First-principles data

With r2SCAN + transition-state theory, we obtain for interstitial H in amorphous In-Sn-Zn-O with an In:Sn:Zn atomic ratio of 1:1:1 (model 6 (150 atoms/cell)) (remark: a learned potential made the glass; not checked against measurements) a ratio of proton to deuteron diffusion coefficients at 100 °C of 2.1, a ratio of proton to deuteron diffusion coefficients at 200 °C of 1.9, a ratio of proton to deuteron diffusion coefficients at 300 °C of 1.7 and a ratio of proton to deuteron diffusion coefficients at 400 °C of 1.6.